- bilayer of WSSe (S-W-Se from the bottom) on WSSe (Se-W-S from the bottom) sliding from AbA BcB to AbA CaC stacking, ε$_{biaxial}$ = -4%, registry given bottom first, anions in caps: optB86b-vdW (remark: the same calculation in r2SCAN+rVV10 missed its lab check; sensitive to the choice of valence shells) FK-model width of a shear domain boundary 4.86 nm
- isolated silver adatom on the (111) surface of platinum subjected to 1.5% tensile biaxial strain: PBEsol nearest-neighbour distance to Pt at the saddle point for the most facile hop 2.62 Å, height above the topmost atom of the clean surface at the saddle point of the lowest-barrier hop 2.12 Å, Bader charge at the saddle point of the lowest-barrier hop 0.28 e, abs(m$_s$) of the adatom from Hirshfeld partitioning, saddle point of the lowest-barrier hop 0.00 μB
- amorphous multicomponent oxide with In, Ga and Zn cations in a mole ratio of 1:2:1, nearest metal to an H on metal at an O vacancy holding two H (charge 0): HSE06 ΔSCF on r2SCAN geometries (remark: not checked against measurements; a learned potential made the glass; some sites include a lasting rearrangement of the glass) Zn 2p binding energy minus its mean value in the defect-free film (averaged over 4 Zn sites) 0.12 eV, minimum Zn 2p core-level binding-energy shift over 4 Zn sites (relative to the Zn mean in the defect-free film) -0.36 eV, Zn 2p core-level shift (CLS) from the mean Zn 2p BE of the defect-free film, maximum across the 4 sites that are Zn 0.47 eV, Zn 2p XPS BE shift variability between sites where the probed atom is Zn (1 SD, n = 4) 0.40 eV
- H-Si(110) surface with each top Si atom singly terminated, etch step (*Si)(*SiH)2Si• + HBr(g) → (*Si)(*SiH)2SiBr + H(g) (the dangling bond taking Br from HBr), in-plane cell area of 1.25 nm²: HSE06-D3(BJ)//r2SCAN+rVV10 with a ωB97M-V cluster correction (remark: r2SCAN+rVV10 missed its lab check on barriers; a lower path may exist; no saddle was found; semilocal DFT tends to lower or remove radicals' barriers) activation energy from the adsorbed state 0.31 eV
- amorphous multicomponent oxide with In, Ga and Zn cations in a mole ratio of 1:1:2, O atom (neighbours Ga at 1.86 Å (which has 4 O), Zn at 2.00 Å (4 O), Zn at 2.04 Å (5 O), Zn at 2.09 Å (5 O)), defect-free quenched configuration #6, spectral broadening 1 eV, measured ZnO peak used as the energy calibration standard: r2SCAN with a full core hole (remark: not checked against measurements; a learned potential made the glass) O K-edge XAS peak cross-section (1st of 2 peaks) 1.06 Mb, O K-edge XAS peak cross-section (peak 2 of 2) 1.06 Mb
- 4H polytype SiC(11$\bar{2}$0), adsorbed Cl coverage 18.6 nm⁻² on the initially clean surface, removal of one surface atom as SiCl4(g), cell area 1.07 nm²: RPBE//r2SCAN+rVV10 (remark: not checked against measurements; a rebuilt layer, which a real surface needn't reach; an upper bound) energy required for removal at the least strongly held site found, any ligands being taken from the surface -2.91 eV
- 2H-WS2 (P63/mmc) with Hf on 4.17% of the W sites (7.7×10²⁰ cm⁻³), bulk layered crystal, periodic array of neutral dopants, at the undoped r2SCAN+rVV10 lattice, no spin-orbit coupling: HSE06 on r2SCAN+rVV10 geometries (remark: not checked against measurements) ΔE$_{CBM}$ (doped minus undoped, host cores aligned) 0.053 eV, spectral weight retained by the conduction band edge 96 %, hafnium character of the conduction band edge 0.4 %
- P21/c ZrO$_2$ co-doped with 3.12% Y on the cation sublattice and 1.56% Cl on the anion sublattice, fully relaxed Zr$_{31}$YO$_{63}$Cl supercell, one special quasi-random structure: HSE06 on r2SCAN+rVV10 geometries (remark: not checked against measurements) ΔE$_{HOMO}$ relative to the polar Pca2_1 phase, aligned at the anions -0.07 eV, ΔE$_{CBM}$ vs polar Pca21 phase (anion alignment) -0.17 eV
- wurtzite ZnO [P63mc], Ir on Zn's site, charge +1, spin 1, about Cs symmetry, nucleus: Zn with 4 O at 1.96 to 1.99 Å, 3.19 Å from the atom with the most spin, mean of 2 alike: DD-PBE0 on HSE06 geometries (remark: the isotropic part lacks core polarization) isotropic hyperfine coupling constant of ⁶⁷Zn -2.35 MHz, b(⁶⁷Zn) (hyperfine convention A∥ = a + 2b) -0.37 MHz
- a 6-layer stack of MoS2 in AbA BcB AbA CaC AbA BcB stacking, sites lettered from the bottom, anions in capitals: rev-vdW-DF2 with spin-orbit coupling (remark: not checked against measurements) fraction of the VBM state localized on layer 6 from the bottom 2 %, E$_{CBM}$(0.56 Γ→K) − E$_{vac}$ (top side) -4.687 eV, layer-resolved CBM weight (layer 1, numbered bottom to top) 3 %, layer-resolved CBM weight (layer 2, numbered bottom to top) 8 %, layer-resolved CBM weight (layer 3, numbered bottom to top) 24 %, layer-resolved CBM weight (layer 4, numbered bottom to top) 41 %
- hafnium tetrakis(dimethylamide) on bare TiC(100), molecular adsorption, coverage 0.82 nm⁻²: rev-vdW-DF2 (remark: the same calculation in r2SCAN+rVV10 missed its lab check) ΔE$_{ads}$ (negative means binding) -2.32 eV
- solid Al2(C7H17N2O)2(Me)4 (C7H17N2O has SMILES CN(C)CC([O-])CN(C)C), molecular crystal, space group P$\bar{1}$, 1 formula unit per primitive cell, hypothetical, built from the In analogue's crystal structure with In swapped out, one ordered configuration of a disordered crystal: PBE0-D4//rev-vdW-DF2 (remark: the same calculation in rev-vdW-DF2 missed its lab check on differences between like compounds; melting and decomposition are ignored; this method overstates metal-organics' vapor pressures, on average over tenfold) log10(p$_{vap}$/Pa) at 25 °C 1.3, log10(p$_{vap}$/Pa) at 75 °C 3.8, log10(p$_{vap}$/Pa) at 125 °C 5.7, log10(p$_{vap}$/Pa) at 175 °C 7.1, temperature for a sublimation pressure of 1 Torr 312 K
- interstitial F near the interface of amorphous HfO2 on amorphous InGaZn4O7, 4.6 Å into the amorphous HfO2 from interface 1, bonded to 2 Hf at charge +1, bonded to 3 Hf at charge -1: HSE06 (remark: one site in one model; includes a wider rearrangement of the stack; involves a charge at which the stack's own anions bond to each other; its depth differs with its charge; this method missed its lab check) +1/-1 trap level above the valence band edge of amorphous InGaZn$_4$O$_7$ 1.44 eV, CTL (+1/-1) depth below the a-InGaZn$_4$O$_7$ CBM 1.03 eV, +1/-1 trap level above the valence band edge of amorphous HfO$_2$ 1.28 eV, CTL (+1/-1) depth below the a-HfO$_2$ CBM 4.28 eV
- thermal ALD of RuSi on Ru/Si-terminated CsCl-type RuSi(110) from RuH2(PF3)4, then SiHCl3, then H2, doses: 10 Pa for 2 s then 100 Pa for 10 s then 100 Pa for 10 s, with 5 s purges: a mean-field microkinetic model on r2SCAN+rVV10//rev-vdW-DF2 (worse than guessing on published processes) (remark: this model missed its lab check; growth from the precursor alone may be false; self-limited growth; the precursor alone deposits more if its residues can form a compound; growth that counts as self-limited may still rise with the dose) net growth per cycle (GPC) of Ru at 400 °C 9.2 atoms/nm², net growth per cycle (GPC) of Si at 400 °C 11 atoms/nm²
- zinc-blende SiGe [F$\bar{4}$3m, no. 216], Mn interstitial (Mn$_\text{i}$), an ordered alloy, charge +1, spin 2, about C3v symmetry, nucleus: Si with 4 Ge at 2.39 to 2.40 Å, 4.61 Å from the atom with the most spin, mean of 6 alike: DD-PBE0 on HSE06 geometries ∫(ρ↑ − ρ↓) dV over the atom's Voronoi cell 0.004 electrons
- theta-alumina [C2/m, no. 12], Hf on the Al site complexed with a missing Al atom (Hf$_\text{Al}$–V$_\text{Al}$), charge -1, spin 1/2, on the Al site with 4 O at a mean 1.77 Å and the Al site with 6 O at a mean 1.93 Å, about Cs symmetry, nucleus: Al with 6 O at 1.84 to 2.05 Å, 1.89 Å from the atom with the most spin, mean of 2 alike: PBEsol on HSE06 geometries (remark: the isotropic part lacks core polarization) a$_{iso}$(²⁷Al) -22.9 MHz, ²⁷Al anisotropic hyperfine constant b (A∥ = a + 2b) 0.96 MHz